Computed values

Hf2CN (space group Pmm2) | GGA-PBEsol | volume per atom: 11.8 Å³/atom
Ti3Ru2Ir (space group I4/mmm), I4/mmm configuration, 67% heteroatomic pairs | rSCAN | density of states N(E) averaged over approximately EF ± 0.4 eV: 0.909 states/eV per atom
Sr2TaNO3 (space group Immm), at 6 GPa | HSE06 | computed band gap: 1.72 eV
In4Ga2Sb3As3 (space group P-4m2) | r²SCAN | Voigt–Reuss–Hill shear modulus: 27.71 GPa | polycrystalline Young's modulus (Hill): 70.68 GPa | C11: 93.37 GPa | C12: 24.57 GPa | C13: 39.41 GPa | C33: 78.73 GPa